DFT results

We ran EAM (force field) on AgCu2Al intermetallic (No. 216) (remark: without LO-TO splitting) and found that its maximum zone-center phonon frequency (no LO-TO splitting) is 231 1/cm. When lead bismuth niobium oxide (Pb2BiNbO6) (No. 38) is calculated with DFT-PBEsol (remark: doubtful: it includes the strain energy of another functional's geometry), the ΔHf is -1.71 eV per atom. We ran HSE06@PBE on K4NaAgCl6 (Cmmm) (+3.38% shear strain between [010] and [001]) and found that its computed electronic band gap is 4.28 eV. When t-selenium is calculated with GLLB-SC, the computed electronic band gap is 1.52 eV. Experiment gives it a band gap of 1.85 eV (300 K).